DFT results

| crystal | case | method | average O–Ge bond length (2 bonds of the defect O, 64-site supercell, single k-point) [Å] | average S–Ge bond length (2 bonds of the defect S, 64-site supercell, single k-point) [Å] |
|---|---|---|---|---|
| germanium (Ge) | S-O pair (S_Ge–O_i), at the measured lattice, charge 0, C1 symmetry | DFT-PBEsol | 1.785 | 2.340 |